{"compound": "famatinite-type Cu3SbSe4", "system": "uniaxial strain ε = +2% along [001]", "method": "r2SCAN", "density of states within about 0.2 eV of the Fermi level [states/eV per atom]": 0.260, "energy relative to the unstrained cell [meV/atom]": 1.137, "uniaxial stress, positive in tension [GPa]": 0.841}
{"compound": "diiron triselenide", "space_group": "R-3", "system": "spin-restricted", "method": "r2SCAN", "density of states within about 0.4 eV of the Fermi level [states/eV per atom]": 0.969}
{"compound": "Ge2H7N3O2", "space_group": "P-1", "method": "HSE06+D3(BJ)", "formation energy [eV/atom]": -0.10}
{"compound": "GaAl3BP5", "space_group": "Cm", "system": "uniaxial strain ε = -2% along [001]", "method": "r2SCAN", "hole mass (harmonic mean over directions) [m_e]": 0.310, "energy relative to the unstrained cell [meV/atom]": 2.779, "uniaxial stress, positive in tension [GPa]": -2.351}
{"compound": "NbHfPbBaO6", "space_group": "P42/mmc", "method": "PBEsol", "volume [Å³/atom]": 13.7}
{"compound": "MnCdSe2", "space_group": "Cm", "system": "ε_biax = +0.8% in the (001) plane", "method": "r2SCAN", "lattice constant a [Å]": 7.383, "lattice constant b [Å]": 4.293, "lattice constant c [Å]": 7.307, "density [g/cm³]": 4.953, "mean distance to the nearest neighbour [Å]": 2.572, "shortest distance from Mn to its first shell of neighbours [Å]": 2.540}
{"compound": "NbTiTe", "space_group": "P4/nmm", "system": "constrained to the TiNbSe lattice", "method": "HSE06+D3(BJ)", "calculated band gap [eV]": 0.00}
{"compound": "Pt2NiPdTe8", "space_group": "P-1", "method": "rVV10", "lowest optical phonon at the zone centre (negative if imaginary) [cm⁻¹]": 59.44}